Computed values

We ran PET-OMAD-S (machine-learned potential) on a Zn_Al center (site 2 of 5) in trigonal WCrAl10 [P312] (1 of 30 replaced) and found that its substitution energy E_sub is 0.49 eV.
When rock-salt MgSe [Fm-3m] is calculated with r²SCAN, the average volume per atom is 20.4 Å^3/atom.
We ran r²SCAN on a Te_Se^{×} center in tetragonal Li2Cu2SeTe [P4mm] (24-atom host supercell, chemical potentials taken from the elemental phases) and found that its energy of formation is 0.47 eV.
When the (11-20) surface of MgZnSe2 [R3m] (10.2 Å film) is calculated with PBEsol, the CBM depth below vacuum is 3.75 eV.